[rigid-ion Morse (force field)] rutile germanium(IV) oxide: C44 = 168.8 GPa, Poisson's ratio (Voigt–Reuss–Hill average) = 0.256, polycrystalline longitudinal elastic wave velocity vl = 9.014 km/s, speed of sound (shear waves, polycrystal) = 5.164 km/s, elastic Debye temperature θD = 809.2 K; vs experimental value: C44 161.5 GPa (rutile structure, 298 K), Poisson's ratio 0.256 (rutile, 293 K, Hill average of single-crystal elastic constants, ultrasonic pulse), longitudinal speed of sound 8.56 km/s (rutile, 293 K, Hill average of single-crystal elastic constants, ultrasonic pulse), transverse speed of sound 4.9 km/s (rutile, 298 K), Debye temperature 870 K (tetragonal)
[DFT (PBE)] Al4AsP3 in P-43m, +0.75% biaxial strain in the (111) plane: lowest q = 0 optical phonon frequency ν_opt (minus sign if imaginary) = 122.3 1/cm
[DFT-LDA] AgInSe2 in I4/mcm: theoretical density = 7.352 g/cm³, mean nearest-neighbour distance = 2.713 Å, lattice constant a = 7.257 Å, cell length c = 6.531 Å, average Ag-site bond length (14 nearest neighbors) = 3.270 Å; vs experimental value: AgInSe2 (chalcopyrite, I-42d): density 5.81 g/cm³ (X-ray)
[DFT-LDA] CdCl₂ (cadmium dichloride), sheet, uniaxial strain of +3% in the sheet plane, transverse to the shortest primitive vector, no Poisson relaxation: conduction band minimum below the vacuum level = 4.4 eV